Computed values

We ran HSE06 on Hf5Cd (space group P4/mmm) (+2% uniaxial strain along [100]) and found that its volume is 23 Å³/atom.
When Cd₂HgSe₃ (space group P3m1, trigonal) is calculated with PET-OMAD-S (machine-learned potential), the volume is 28 Å³/atom.